Task: estimate the r²SCAN result for tetragonal Ni7AsP2 in No. 139.
Answer: colour CIELAB (L*) 78, colour CIELAB (a*) -1, colour CIELAB (b*) 7 and colour CIELAB (C*) 7

Task: estimate the r²SCAN result for FrGdO2 in P63/mmc.
Answer: sizes of spin moments (with spin-orbit coupling, Gd) 6.85 μB

Task: estimate the r²SCAN result for trigonal Ca2RhZn6 in No. 164.
Answer: nearest neighbours (Rh–Zn) 2.58 Å and nearest neighbours (Ca–Zn) 3.03 Å

Q: What does r2SCAN+U give for tetragonal Ra2La2Cu2Ti2O11 in No. 123?
A: The sizes of spin moments (with spin-orbit coupling, Cu) is 0.58 μB.

Task: estimate the r2SCAN shifted to the HSE06 gap result for triclinic Ca3Mn3N5 in No. 2.
Answer: refractive index at long wavelengths 3.31, electronic permittivity 11.0, refractive index at 589 nm 2.82, birefringence at long wavelengths 0.504, birefringence at 589 nm 1.660 and onset of direct absorption at 1 per μm 1.35 eV

Task: estimate the r2SCAN+rVV10 shifted to the HSE06 gap result for ScOF in Pmmn.
Answer: refractive index at long wavelengths 1.82, electronic permittivity 3.31, refractive index at 589 nm 1.84, birefringence at long wavelengths 0.152, birefringence at 589 nm 0.164 and Abbe number 48

Q: What does r2SCAN+rVV10 shifted to the HSE06 gap give for triclinic CmCl5 in No. 2?
A: The refractive index at long wavelengths is 1.79, the electronic permittivity is 3.21, the refractive index at 589 nm is 1.83, the birefringence at long wavelengths is 0.241, the birefringence at 589 nm is 0.265 and the Abbe number is 33.

Task: estimate the r²SCAN result for orthorhombic LiNb4O6 in No. 47.
Answer: absorption of a small sphere in water (400 to 700 nm) 18 μm²/μm³ and absorption of a small sphere in water (700 to 1350 nm) 6.7 μm²/μm³

Task: estimate the r²SCAN result for triclinic Dy2CuGe4O12 in No. 2.
Answer: net moment without 4f moments 1 μB per formula unit and magnetisation without 4f moments 0.047 T

Task: estimate the r²SCAN result for orthorhombic Ru3PdAl4 in No. 47.
Answer: mean Bader charge (Ru) -2.20 e, mean Bader charge (Pd) -1.54 e and mean Bader charge (Al) 2.04 e

Task: estimate the r²SCAN result for orthorhombic La2PdSi in No. 38.
Answer: mean interband ε2 from 800 to 2500 nm 38

Task: estimate the r2SCAN+rVV10 result for Ca3CeTh2P6 in C2/m.
Answer: mean Bader basin volume (Ca) 14.0 Å³, mean Bader basin volume (Ce) 19.7 Å³, mean Bader basin volume (Th) 22.0 Å³ and mean Bader basin volume (P) 32.7 Å³